Calculated properties

cluster of 4 rhodium atoms on the (0001) face of α-Al₂O₃ fluorinated with 15.3 bridging fluorine atoms per square nanometer, unreacted with the surface / r2SCAN+rVV10 (remark: this method missed its lab check) / energy of the heaped or upright form less the flat-lying form: -0.48 eV
Ta4 cluster on Ru(0001), unreacted with the surface / r2SCAN+rVV10 (remark: this method missed its lab check) / energy of the heaped or upright form less the flat-lying form: 2.02 eV
Mn_5 cluster on monolayer MoS₂, unreacted with the surface / r2SCAN+rVV10 (remark: this method missed its lab check) / energy of the heaped or upright form less the flat-lying form: -0.43 eV
a 6-atom Ag cluster on Ta(110), unreacted with the surface / RPBE (remark: the same calculation in r2SCAN+rVV10 missed its lab check) / energy of the heaped or upright form less the flat-lying form: 0.91 eV
Pt4 cluster on Cu(100), unreacted with the surface / RPBE (remark: the same calculation in r2SCAN+rVV10 missed its lab check; a larger cell may hold a lower, longer shape) / energy of the heaped or upright form less the flat-lying form: 1.21 eV
Cu_6 cluster on H-terminated Si₀.₅Ge₀.₅(100)-(2×1) (one H per dimer atom), unreacted with the surface / r2SCAN+rVV10 (remark: this method missed its lab check; a larger cell may hold a lower, longer shape; rests on an intact structure that is metastable against reacting with the surface; the flat form isn't level) / energy of the heaped or upright form less the flat-lying form: -0.23 eV
a 6-atom Al cluster on bare InP(110), unreacted with the surface / HSE06+D3(BJ)//r2SCAN+rVV10 (remark: the same calculation in r2SCAN+rVV10 missed its lab check; may include a change of the surface itself; rests on an intact structure that is metastable against reacting with the surface; the program warned about an electronic state; the flat form isn't level) / energy of the heaped or upright form less the flat-lying form: 0.25 eV
Ir_5/SiO₂(101) (α-cristobalite, 4.9 NH₂ nm⁻²), unreacted with the surface / r2SCAN+rVV10 (remark: this method missed its lab check; may include a change of the surface itself; rests on an intact structure that is metastable against reacting with the surface; the surface is metastable, as it has a lower form) / energy of the heaped or upright form less the flat-lying form: -0.49 eV
Ni_4 on clean Ti-terminated TiN(111), unreacted with the surface / PBEsol (remark: the same calculation in r2SCAN+rVV10 missed its lab check; the slab's magnetism may be an artefact) / energy of the heaped or upright form less the flat-lying form: 1.81 eV
Rh_3 adsorbed on pristine rutile TiO₂(110), unreacted with the surface / r2SCAN+rVV10 (remark: this method missed its lab check; depends on the slab's thickness) / energy of the heaped or upright form less the flat-lying form: 0.61 eV
cluster of 3 copper atoms on the tungsten (110) surface with half a monolayer of oxygen ordered (2×1) in threefold hollow sites, unreacted with the surface / RPBE (remark: the same calculation in r2SCAN+rVV10 missed its lab check) / energy of the heaped or upright form less the flat-lying form: 0.58 eV
W4 cluster on Rh(111), unreacted with the surface / RPBE (remark: the same calculation in r2SCAN+rVV10 missed its lab check) / energy of the heaped or upright form less the flat-lying form: 0.65 eV
Ru_6 cluster on bare TaN(100) with a distorted cubic structure of the substrate, unreacted with the surface / PBEsol (remark: the same calculation in r2SCAN+rVV10 missed its lab check; a larger cell may hold a lower, longer shape; a soft, vacancy-free slab, unlike the real crystal) / energy of the heaped or upright form less the flat-lying form: -0.24 eV
Ag_2 supported on Si(100)(2×1)-H, two H per dimer (one on each dimer atom), unreacted with the surface / r2SCAN+rVV10 (remark: this method missed its lab check) / energy of the heaped or upright form less the flat-lying form: 0.29 eV
Pt_3 on clean W-terminated WC(0001), unreacted with the surface / RPBE (remark: the same calculation in r2SCAN+rVV10 missed its lab check) / energy of the heaped or upright form less the flat-lying form: 2.17 eV
Ta_5 cluster on the clean TiC(100) surface, unreacted with the surface / RPBE (remark: the same calculation in r2SCAN+rVV10 missed its lab check; rests on an intact structure that is metastable against reacting with the surface) / energy of the heaped or upright form less the flat-lying form: 0.07 eV